OFR2 predicts that TiAgAl₃ in P3m1 (P = 5 GPa) has a V/N of 17.0 A^3/atom.